Within HSE06, YInTeSe (R3m, No. 160) is found to have a calculated minimum direct band gap of 2.10 eV, a calculated band gap with SOC of 0.77 eV and a calculated direct band gap with SOC of 2.02 eV.
Within r2SCAN, CaIr2In9 (P6/mmm, No. 191) is found to have a n(Ir 5d) per atom summed over filled states of 8.1, a centroid of the occupied Ir 5d PDOS (EF = 0) of -3.16 eV, a n(In 5s) per atom summed over filled states of 1.1, a centroid of the occupied In 5s PDOS (EF = 0) of -6.02 eV, a n(In 5p) per atom summed over filled states of 2.1 and a centroid of the occupied In 5p PDOS (EF = 0) of -3.70 eV.
InCl4 (C2/m, No. 12) was studied in r²SCAN+rVV10, where its indium electric field gradient (Vzz) equals 0.77 ×10²¹ V/m², its η of the EFG at In equals 0.39, its In quadrupolar coupling constant CQ (absolute value) equals 14.4 MHz and its highest zero-field quadrupole resonance frequency of the In nuclei equals 2.38 MHz.
Within r²SCAN+rVV10, K2PtS15 (Cc, No. 9) is found to have an average net Bader charge per K atom of 0.85 e, an average net Bader charge per Pt atom of 0.49 e and an average net Bader charge per S atom of -0.15 e.
HfNi2Cu (Pmmn, No. 59) was studied in r2SCAN, where its PDOS(EF) of hafnium 5d orbitals per eV per atom of Hf equals 0.60, its PDOS(EF) of nickel 3d orbitals per eV per atom of Ni equals 0.35 and its PDOS(EF) of copper 3d orbitals per eV per atom of Cu equals 0.12.
La3Bi2Sb (Immm) was studied in r²SCAN+rVV10, where its plasma frequency ωp equals 1.00 eV, its rms electron group velocity at EF equals 4.17 ×10⁵ m/s, its ρ0 × λ equals 212 ×10⁻¹⁶ Ω m², its plasma frequency along the direction where it is lowest equals 0.99 eV, its maximum plasma frequency equals 1.01 eV and its ρ × λ (best axis) equals 209 ×10⁻¹⁶ Ω m².
Within r2SCAN, Hf2FeSi (Cmcm, No. 63) is found to have a Js of 0.12 T and a spin polarization ratio at the Fermi level of 6 %.
Ni2Rh4IrPt2 (C2/m, No. 12) was studied in r2SCAN, where its atomic volume equals 14 A^3/atom.
Within r2SCAN, Ca3Ir2Zn9 (Immm, No. 71) is found to have a plasma frequency ωp of 3.77 eV, an rms electron group velocity at EF of 4.76 ×10⁵ m/s, a ρ0 × λ of 17.9 ×10⁻¹⁶ Ω m², a plasma frequency along the direction where it is lowest of 2.75 eV, a maximum plasma frequency of 4.89 eV and a ρ × λ (best axis) of 11.3 ×10⁻¹⁶ Ω m².
Ti3TaC4 (Cmmm, No. 65) was studied in r2SCAN, where its n(Ti 3d) per atom summed over filled states equals 2.7, its n(Ta 5d) per atom summed over filled states equals 3.7, its n(C 2p) per atom summed over filled states equals 3.4 and its centroid of the occupied C 2p PDOS (EF = 0) equals -3.76 eV.
selenium disulfide (SeS2) (P1, No. 1) was studied in r²SCAN+rVV10, where its average atomic basin volume of selenium from Bader analysis equals 30.2 Å³ and its average atomic basin volume of sulfur from Bader analysis equals 25.8 Å³.
Within r2SCAN, Sc2HfIr3 (P4/mmm, No. 123) is found to have a reflectivity (450 nm) of 39 %, a reflectivity (550 nm) of 46 %, a reflectivity (633 nm) of 59 % and a reflectivity (650 nm) of 61 %.